First-principles data

Calculations on orthorhombic Sr2HfSe4 (space group Pbam) with r2SCAN+rVV10 (remark: the crystal is unstable) yield an energy cost of selenium loss to the elemental solid of 1.62 eV per Se atom.

Calculations on orthorhombic AlTiSe3 (space group Pnma) with the learned potential PET-MAD, at its own relaxed structure and not DFT's yield a MLIP-relaxed volume of 24.56 Å³/atom, a MLIP formation energy (MLIP-relaxed structures) of -1.133 eV atom⁻¹ and a ΔE_MLIP vs. competing phases (all phases MLIP-relaxed) of 59 meV/atom.